First-principles data

Calculations on the band of the O-H stretch of hydrogen-bonded OH bonded to Hf and Si (one mode per cell) at the reacting site after the step O-H* + HfCl4 → O-HfCl3* + HCl on alpha-cristobalite SiO2 (101) surface carrying 4.9 × 10¹⁴ single silanols/cm² (lateral cell size 1.6 nm²) with PBEsol (remark: such values missed their lab check in r2SCAN+rVV10; the product may have lower forms) yield a harmonic frequency of 3267 cm-1.
With r2SCAN+rVV10, we obtain for a loss peak (mostly the antisymmetric N-H stretch of NH2 bonded to Si) in the infrared difference spectrum (after less before, reacting groups only, field normal to the surface, 20 cm-1 line width) of the step N-H* + MoO2Cl2 → N-MoO2Cl* + HCl on dimerized Si(100)-(2×1) slab with one Si–NH2 and one Si–H bond per dimer (all Si–NH2 on the same side of the row) (lateral cell size 1.2 nm²) (remark: the product may have lower forms) a harmonic frequency of 3566 cm-1.